Simulation summary

Calculations on S on N's site next to a vacancy of N in wurtzite GaN (space group P63mc) (in the lowest form on its migration path) with DFT-PBEsol (remark: the pair may not be bound; a rival form or path lies close; not checked against measurements) yield an algebraically smallest eigenvalue of P_ij, the elastic dipole tensor, in the +2 charge state with E_F at the valence-band edge (positive if the crystal expands) of 11.5 eV, a middle of the three eigenvalues of the elastic dipole P, charge state q = +2, Fermi level pinned at the VBM, P > 0 for expansion of 14.3 eV and a maximum principal elastic dipole, charge +2, E_F − E_VBM = 0 (positive for expansion) of 17.3 eV. Calculations on a Ge substitutional on La in hexagonal La2O3 (ground-state structure at each charge state q) with DFT-r2SCAN (remark: not checked against measurements) yield an algebraically smallest eigenvalue of P_ij, the elastic dipole tensor, in the -3 charge state with E_F at the valence-band edge (positive if the crystal expands) of 3.0 eV, a middle of the three eigenvalues of the elastic dipole P, charge state q = -3, Fermi level pinned at the VBM, P > 0 for expansion of 20.4 eV and a maximum principal elastic dipole, charge -3, E_F − E_VBM = 0 (positive for expansion) of 23.8 eV. With DFT-HSE06, we obtain for a vacant C site adjacent to a N substitutional on C in 3C-SiC (space group F-43m, #216) (ground-state structure at each charge state q) (remark: not checked against measurements) an algebraically smallest eigenvalue of P_ij, the elastic dipole tensor, in the -1 charge state with E_F at the valence-band edge (positive if the crystal expands) of -26.9 eV, a middle of the three eigenvalues of the elastic dipole P, charge state q = -1, Fermi level pinned at the VBM, P > 0 for expansion of 4.7 eV and a maximum principal elastic dipole, charge -1, E_F − E_VBM = 0 (positive for expansion) of 14.4 eV. Calculations on N on O's site in monoclinic HfO2 (space group P21/c) (in its lowest form at each charge) with DFT-HSE06 (remark: the supercell may bias an open shell's anisotropy; not checked against measurements) yield an algebraically smallest eigenvalue of P_ij, the elastic dipole tensor, in the +2 charge state with E_F at the valence-band edge (positive if the crystal expands) of 0.2 eV, a middle of the three eigenvalues of the elastic dipole P, charge state q = +2, Fermi level pinned at the VBM, P > 0 for expansion of 5.0 eV and a maximum principal elastic dipole, charge +2, E_F − E_VBM = 0 (positive for expansion) of 10.2 eV. With DFT-r2SCAN, we obtain for a vacant Ga site adjacent to a Si substitutional on Ga in CuAu-type In0.5Ga0.5As (alloy with ordered site occupancies, energetically preferred defect structure taken separately for each charge) (remark: not checked against measurements) an algebraically smallest eigenvalue of P_ij, the elastic dipole tensor, in the -1 charge state with E_F at the valence-band edge (positive if the crystal expands) of -9.9 eV, a middle of the three eigenvalues of the elastic dipole P, charge state q = -1, Fermi level pinned at the VBM, P > 0 for expansion of -6.6 eV and a maximum principal elastic dipole, charge -1, E_F − E_VBM = 0 (positive for expansion) of -4.6 eV. Calculations on C in an interstitial position adjacent to a substitutional C impurity in diamond cubic Si (space group Fd-3m, #227) (ground-state structure at each charge state q) with DFT-r2SCAN yield an algebraically smallest eigenvalue of P_ij, the elastic dipole tensor, in the -1 charge state with E_F at the valence-band edge (positive if the crystal expands) of -11.6 eV, a middle of the three eigenvalues of the elastic dipole P, charge state q = -1, Fermi level pinned at the VBM, P > 0 for expansion of -11.4 eV and a maximum principal elastic dipole, charge -1, E_F − E_VBM = 0 (positive for expansion) of 6.6 eV. Calculations on a vacant Al site adjacent to a Hf substitutional on Al in wurtzite AlN (ground-state structure at each charge state q) with DFT-HSE06 (remark: not checked against measurements) yield a minimum principal component of the elastic dipole tensor for q = 0 (positive = expansive) of 2.9 eV, an intermediate eigenvalue of the elastic dipole tensor in charge state 0 (positive for lattice expansion) of 18.9 eV and a largest principal value of the elastic dipole tensor in charge state 0 (positive for lattice expansion) of 19.1 eV. With RPBE, we obtain for a substitutional Ta impurity in α-Ti (space group P6_3/mmc, #194) (remark: the same calculation in PBEsol missed its lab check) a minimum principal component of the elastic dipole tensor (positive = expansive) of 0.3 eV, a median of the three elastic dipole tensor eigenvalues (positive when the crystal tends to expand) of 0.3 eV and a largest principal value of the elastic dipole tensor (positive for lattice expansion) of 1.4 eV.